Simulation summary

Q: What does DFT (LDA) give for NiCo₃Nb₂Si₄ in P4̄m2 (remark: without LO-TO splitting)?
A: The top zone-centre optical mode is 564 cm-1.

Q: What does DFT-PBEsol give for VTi₄Ge₃ in I4/mcm (+2.4% uniaxial strain along [110])?
A: The cell volume per atom is 15 Å³/atom.

Task: estimate the rVV10 result for BiSnAu in R3̄m.
Answer: C33 63.22 GPa, C44 14.34 GPa and Hill-averaged Poisson ratio 0.423

Q: What does TM give for Fe3Ir in P4/mmm (+1.2% biaxial strain in the (001) plane)?
A: The calculated E_gap is 0.0 eV.